DFT results

β-tin monosulfide, Al interstitial (Al_i) | the study of a defect (r²SCAN+rVV10, against HSE06's band edges) | defect formation energy at mid-gap under the most favorable growth conditions 2.11 eV | energy to form the interstitial from its elemental reservoir at a mid-gap Fermi level 0.39 eV
rhombohedral RbSe2Sm (No. 166), As at the Se position (As_Se) | the study of a defect (r²SCAN+rVV10, against HSE06's band edges, with one trapped carrier's self-interaction removed) | defect formation energy at mid-gap under the most favorable growth conditions 1.00 eV
cubic GeIn4Se4 (No. 205), Al interstitial (Al_i) | the study of a defect (r²SCAN, against HSE06's band edges) | defect formation energy at mid-gap under the most favorable growth conditions 0.74 eV | energy to form the interstitial from its elemental reservoir at a mid-gap Fermi level 0.08 eV
monoclinic CdCu2S2Se2Sn (No. 5), Na interstitial (Na_i) | the study of a defect (r²SCAN, against HSE06's band edges) | defect formation energy at mid-gap under the most favorable growth conditions 1.30 eV | energy to form the interstitial from its elemental reservoir at a mid-gap Fermi level -0.47 eV
protoenstatite (magnesium metasilicate), Li interstitial (Li_i) | the study of a defect (r²SCAN, against HSE06's band edges) | defect formation energy at mid-gap under the most favorable growth conditions 0.47 eV | energy to form the interstitial from its elemental reservoir at a mid-gap Fermi level -0.94 eV
cubic BaLa2O4 (No. 227), N at the O position (N_O) | the study of a defect (r²SCAN, against HSE06's band edges) | defect formation energy at mid-gap under the most favorable growth conditions 1.50 eV
wurtzite ZnSe (P63mc), N on Se's site | the study of a defect (r²SCAN, against HSE06's band edges) | defect formation energy at mid-gap under the most favorable growth conditions 1.63 eV
HgCd3S4 (P-43m), interstitial H | the study of a defect (r²SCAN+rVV10, against HSE06's band edges) | defect formation energy at mid-gap under the most favorable growth conditions 0.91 eV
orthorhombic indium monosulfide (No. 58), P at the S position (P_S) | the study of a defect (r²SCAN, against HSE06's band edges) | defect formation energy at mid-gap under the most favorable growth conditions 1.11 eV
rutile tin dioxide, Ga at the Sn position (Ga_Sn) | the study of a defect (r²SCAN, against HSE06's band edges, with one trapped carrier's self-interaction removed) | defect formation energy at mid-gap under the most favorable growth conditions 1.63 eV
pyrochlore scandium disilicate (No. 227), Mn interstitial (Mn_i) | the study of a defect (r²SCAN, against HSE06's band edges) | defect formation energy at mid-gap under the most favorable growth conditions 3.96 eV | energy to form the interstitial from its elemental reservoir at a mid-gap Fermi level 3.96 eV
tetragonal Ag2GeMgO4 (No. 82), Ag self-interstitial (Ag_i) | the study of a defect (r²SCAN, against HSE06's band edges) | defect formation energy at mid-gap under the most favorable growth conditions 1.25 eV | energy to form the interstitial from its elemental reservoir at a mid-gap Fermi level 1.19 eV
orthorhombic CaTiO3 (Pnma), V on Ti's site | the study of a defect (r²SCAN, against HSE06's band edges) | defect formation energy at mid-gap under the most favorable growth conditions -0.58 eV | defect formation energy E_f (most stable site, EF at mid-gap, growth conditions favoring the defect) -0.58 eV
monoclinic Cu2SSiTe3Zn (No. 8), Cr at the Si position (Cr_Si) | the study of a defect (r²SCAN, against HSE06's band edges) | defect formation energy at mid-gap under the most favorable growth conditions 0.93 eV | defect formation energy E_f (most stable site, EF at mid-gap, growth conditions favoring the defect) 0.93 eV
cubic Ag3Ge5P6 (No. 217), Pd at the Ag position (Pd_Ag) | the study of a defect (r²SCAN+rVV10, against HSE06's band edges) | defect formation energy at mid-gap under the most favorable growth conditions 0.81 eV
monoclinic O24Ti7Zr5 (No. 7), F interstitial (F_i) | the study of a defect (r²SCAN, against HSE06's band edges) | defect formation energy at mid-gap under the most favorable growth conditions 1.63 eV | energy to form the interstitial from its elemental reservoir at a mid-gap Fermi level -1.17 eV